Simulation summary

rev-vdW-DF2 predicts that the reaction cyclo[CH2CH2CHCHCH]* → CpH* + H* on Si-terminated TiSi(210) (axes b < c < a) has a C-H distance in the transition state (breaking bond) of 1.71 Å, a magnitude of the transition state's imaginary frequency (rigid slab) of 923 cm-1, a net Bader charge on the adsorbate in the transition state of -1.23 e and a zero-point correction to the forward barrier of -0.19 eV.
rev-vdW-DF2 predicts that the reaction N(CH3)2* → CH3NCH2* + H* on Si-terminated IrSi(011) (axes b < a < c) has a C-H distance in the transition state (breaking bond) of 1.67 Å, a magnitude of the transition state's imaginary frequency (rigid slab) of 648 cm-1, a net Bader charge on the adsorbate in the transition state of -0.73 e and a zero-point correction to the forward barrier of -0.13 eV.
rev-vdW-DF2 predicts that CH3NH2* → CH2NH2* + H* on the Al-terminated θ-CuAl2(001) surface has a C-H distance in the transition state (breaking bond) of 1.51 Å, a magnitude of the transition state's imaginary frequency (rigid slab) of 1166 cm-1, a net Bader charge on the adsorbate in the transition state of -0.89 e and a zero-point correction to the forward barrier of -0.20 eV.
rev-vdW-DF2 gives cyclo[CCCCHCH(O)CH]* → cyclo[CCCCCH(O)CH]* + H* on Mo(110) a C-H distance in the transition state (breaking bond) of 1.56 Å, a magnitude of the transition state's imaginary frequency (rigid slab) of 1134 cm-1, a net Bader charge on the adsorbate in the transition state of -2.85 e and a zero-point correction to the forward barrier of -0.18 eV.
rev-vdW-DF2 gives cyclo[CH(O)CHCHCHCH]* → cyclo[CCH(O)CHCHCH]* + H* on Rh(211) a C-H distance in the transition state (breaking bond) of 1.54 Å, a magnitude of the transition state's imaginary frequency (rigid slab) of 841 cm-1, a net Bader charge on the adsorbate in the transition state of -0.73 e and a zero-point correction to the forward barrier of -0.18 eV.
rev-vdW-DF2 predicts that the CH2CHCHCO* + O* → CHCHCHCO* + OH* step on the (0001) surface of Ru has a C-H distance in the transition state (breaking bond) of 1.54 Å, a H-O distance in the transition state (forming bond) of 1.36 Å, a magnitude of the transition state's imaginary frequency (rigid slab) of 1559 cm-1, a net Bader charge on the adsorbate in the transition state of -1.56 e and a zero-point correction to the forward barrier of -0.21 eV.
rev-vdW-DF2 predicts that *CH3N(CH)CH2CN(CH3)CH3 → *CH3N(C)CH2CN(CH3)CH3 + *H over Ni(111) has a C-H distance in the transition state (breaking bond) of 1.57 Å, a magnitude of the transition state's imaginary frequency (rigid slab) of 708 cm-1, a net Bader charge on the adsorbate in the transition state of -0.53 e and a zero-point correction to the forward barrier of -0.14 eV.
rev-vdW-DF2 predicts that CH3CH(ads) → CH2CH(ads) + H(ads) on CoSi(100) with mixed Co/Si termination has a C-H distance in the transition state (breaking bond) of 1.78 Å, a magnitude of the transition state's imaginary frequency (rigid slab) of 530 cm-1, a net Bader charge on the adsorbate in the transition state of -0.84 e and a zero-point correction to the forward barrier of -0.10 eV.
rev-vdW-DF2 gives the elementary step *CH2 → *CH + *H on the Ni/Si-terminated (010) facet of NiSi in the cell setting with b < a < c a C-H distance in the transition state (breaking bond) of 1.73 Å, a magnitude of the transition state's imaginary frequency (rigid slab) of 946 cm-1, a net Bader charge on the adsorbate in the transition state of -1.47 e and a zero-point correction to the forward barrier of -0.14 eV.
rev-vdW-DF2 gives the reaction CHC* → C2* + H* on Cu(111) a C-H distance in the transition state (breaking bond) of 1.54 Å, a magnitude of the transition state's imaginary frequency (rigid slab) of 1002 cm-1, a net Bader charge on the adsorbate in the transition state of -0.93 e and a zero-point correction to the forward barrier of -0.16 eV.
rev-vdW-DF2 gives H atom transfer from adsorbed CH2CCH to the Si-terminated CoSi2(111) surface, leaving CHCCH* a C-H distance in the transition state (breaking bond) of 1.61 Å, a magnitude of the transition state's imaginary frequency (rigid slab) of 832 cm-1, a net Bader charge on the adsorbate in the transition state of -2.14 e and a zero-point correction to the forward barrier of -0.18 eV.
rev-vdW-DF2 predicts that the reaction Ru(EtCp)* → Ru(cyclo[C(CHCH3)CHCHCHCH])* + H* on Ru/Si-terminated CsCl-type RuSi(110) has a C-H distance in the transition state (breaking bond) of 1.94 Å, a magnitude of the transition state's imaginary frequency (rigid slab) of 161 cm-1, a net Bader charge on the adsorbate in the transition state of -0.44 e and a zero-point correction to the forward barrier of -0.19 eV.
rev-vdW-DF2 gives the reaction CH2CHC* → CHCHC* + H* on Al-terminated RuAl(100) a C-H distance in the transition state (breaking bond) of 1.56 Å, a magnitude of the transition state's imaginary frequency (rigid slab) of 1189 cm-1, a net Bader charge on the adsorbate in the transition state of -2.46 e and a zero-point correction to the forward barrier of -0.16 eV.
rev-vdW-DF2 predicts that H atom transfer from adsorbed Ta(C2H5)Br4 to the Al-terminated Al3Ta(110) surface, leaving Ta(C2H4)Br4* (remark: the barrier may be too low, as DFT didn't follow the whole path) has a C-H distance in the transition state (breaking bond) of 1.57 Å, a magnitude of the transition state's imaginary frequency (rigid slab) of 796 cm-1, a net Bader charge on the adsorbate in the transition state of -2.00 e and a zero-point correction to the forward barrier of -0.11 eV.
rev-vdW-DF2 predicts that the reaction Ti(Cp)* → Ti(cyclo[CCHCHCHCH])* + H* on Si-terminated C54-TiSi2(111) (remark: the barrier may be too low, as DFT didn't follow the whole path) has a C-H distance in the transition state (breaking bond) of 1.91 Å, a magnitude of the transition state's imaginary frequency (rigid slab) of 159 cm-1, a net Bader charge on the adsorbate in the transition state of -0.12 e and a zero-point correction to the forward barrier of -0.18 eV.
rev-vdW-DF2 gives CH3CH2C* → CH3CHC* + H* on the Si-terminated tetragonal MoSi2(112) surface a C-H distance in the transition state (breaking bond) of 1.57 Å, a magnitude of the transition state's imaginary frequency (rigid slab) of 1181 cm-1, a net Bader charge on the adsorbate in the transition state of -1.74 e and a zero-point correction to the forward barrier of -0.18 eV.